Calculated properties

monoclinic Sn2Ge2TeSe3 (Pm, no. 6); rev-vdW-DF2; electron band mass 0.20 mₑ
cubic tungsten germanide WGe(001) slab (P213, no. 198), 12.5 Å film; r2SCAN; computed VBM–CBM gap 0.00 eV
khatyrkite (CuAl2), (101) slab, 7.6 Å film; PBE+D4; mean density of states in a window of roughly ±0.2 eV centred on E_F 0.369 states/eV per atom
fcc Ir (Fm-3m), neutral Ir vacancy, 27-atom cell, from the pure elements; MEAM (force field); formation energy E_f 3.50 eV [expt.: Ir (Fm-3m): vacancy formation energy 1.97 eV]
monoclinic In6Se5S (Cm, no. 8); MACE-MPA-0+D3(BJ) (machine-learned potential); isotropic shear modulus μ (Hill approximation) 14.72 GPa; Hill-averaged Young's modulus 37.30 GPa; Voigt-Reuss-Hill Poisson ratio ν_VRH 0.267
orthorhombic gallium arsenide GaAs (Cmc21, no. 36), neutral V_Ga center, under +1% of biaxial strain in the (10-10) plane, 32-atom cell, As-rich; r2SCAN (remark: doubtful: it includes the strain energy of another functional's geometry); formation energy E_f 2.90 eV
trigonal TaSiC2 (P3m1, no. 156); r2SCAN; mean density of states in a window of roughly ±0.4 eV centred on E_F 0.268 states/eV per atom
CdAl4 (R-3m), (10-11) surface, 10.0 Å film; PBE; work function 3.96 eV
orthorhombic AlOCl (Pmmn, no. 59), two-dimensional structure, 1 layer; r²SCAN+D3(BJ); electron affinity χ 1.26 eV
C, two-dimensional structure; PBE+D3; work function 4.38 eV
tetragonal lithium scandium indium oxide Li2ScInO4(100) slab (I-4m2, no. 119), 6.4 Å film; r2SCAN; specific surface energy 0.96 J m⁻²
cadmium iodide CdI2, S_I center in a sheet, under +1% of biaxial strain in its plane, 12.5% S; PW91; total spin moment m_s of the cell 1 μ_B; largest on-site spin moment 0.442 μ_B
1T-PtTe2(11-20) slab, 6.1 Å film; PBE (remark: doubtful: it includes the strain energy of another functional's geometry); specific surface energy 0.66 J m⁻²
monoclinic ZrHf2SSe5 (Cm, no. 8), two-dimensional structure, 2 layers; HSE06@PBE; computed minimum direct band gap 1.633 eV
hexagonal niobium tungsten sulfide NbWS4 (P-6m2, no. 187), Ta_Nb center, 11.1% Ta; PBE+D3(BJ); mean density of states in a window of roughly ±0.4 eV centred on E_F 0.348 states/eV per atom
monoclinic Ge2SiN4 (Cc, no. 9), In_Ge center (site 1 of 2), 1 in 8; LDA (remark: doubtful: it includes the strain energy of another functional's geometry); energy of substitution 2.82 eV